First-principles data

AlBPN (space group P3m1) by PBE (remark: doubtful: the cell and its end members may not have kept one structure) -> mixing enthalpy with respect to P3m1 AlBN$_2$ and P3m1 AlBP$_2$ -184.7 meV/atom